When a neutral Hf-on-Zn antisite (site 3 of 4) in HfZr2NbZn8 (space group Cm) (36-atom cell) is calculated with HSE06, the density of states within about 0.4 eV of the Fermi energy is 0.668 states/eV per atom.
When La8SiBi5 (space group I-4) is calculated with BEEF-vdW, the density of states within about 0.4 eV of the Fermi energy is 0.990 states/eV per atom.
When In3AuMg12 (space group #123) is calculated with WC, the density of states within about 0.4 eV of the Fermi energy is 0.423 states/eV per atom.
When the neutral Vac_{Ru} defect in ZnRu2V (space group #225) (calculated in a cell of 32 atoms) is calculated with r²SCAN, the density of states within about 0.4 eV of the Fermi energy is 0.762 states/eV per atom.
We ran r2SCAN+SOC on a neutral Mo vacancy (site 1 of 2) in Ta4WMo3 (space group Pmmm) (32-atom cell) and found that its density of states within about 0.4 eV of the Fermi energy is 0.803 states/eV per atom.
We ran HSE06 on a neutral Ba vacancy in BaSrPt (space group P3m1) (27-atom cell) and found that its density of states within about 0.4 eV of the Fermi energy is 0.437 states/eV per atom.
We ran PBEsol on RuIn2 (space group P4/mmm) and found that its density of states within about 0.4 eV of the Fermi energy is 0.478 states/eV per atom.
We ran PBEsol on the neutral Ge_{Ir} defect (site 2 of 3) in Ir4Y2GeSi3 (space group #115) (calculated in a cell of 30 atoms) and found that its density of states within about 0.4 eV of the Fermi energy is 0.470 states/eV per atom.
When the Bi_{Pb} defect in Pb2Pt (space group #140) (site fraction 1/16) is calculated with PBEsol, the density of states within about 0.4 eV of the Fermi energy is 0.474 states/eV per atom.
We ran HISS on the neutral V_{Ni} defect in NiRh2Ta (space group #123) (calculated in a cell of 32 atoms) and found that its density of states within about 0.4 eV of the Fermi energy is 0.508 states/eV per atom.
We ran MS-PBEl on Ti3Co2Zn (space group P4/mmm) and found that its density of states within about 0.4 eV of the Fermi energy is 1.064 states/eV per atom.
When the neutral Ag_{Mg} defect (12-fold site) in Ag4Mg6Ba (space group #187) (calculated in a cell of 33 atoms) is calculated with r²SCAN, the density of states within about 0.4 eV of the Fermi energy is 0.501 states/eV per atom.
We ran PBEsol on FeScSi (space group #129) and found that its density of states within about 0.4 eV of the Fermi energy is 0.867 states/eV per atom.
We ran N12 on Bi substituting for Sb (next to 3 Pt and 1 Sb) in IrPt3Sb8 (space group R-3) (6.25% Bi) and found that its density of states within about 0.4 eV of the Fermi energy is 0.382 states/eV per atom.
We ran HSE12 on Y substituting for Sn in L12 Ni3Sn (space group Pm-3m) (1 in 8) and found that its density of states within about 0.4 eV of the Fermi energy is 0.333 states/eV per atom.
We ran r²SCAN on the neutral V_{Si} defect (next to 2 Ge, 2 Mo, 2 Si and 2 Ta) in Mo3TaGe4Si4 (space group #6) (calculated in a cell of 24 atoms) and found that its density of states within about 0.4 eV of the Fermi energy is 0.370 states/eV per atom.